DFT results

gas-phase oxidative addition IrCp(CO) + CH4 → IrH(CH3)Cp(CO) / ωB97X-D3(BJ) / reaction entropy at 298 K and 1 bar: -154.3 J/(mol K) / zero-point contribution to the reaction enthalpy: 6.3 kJ/mol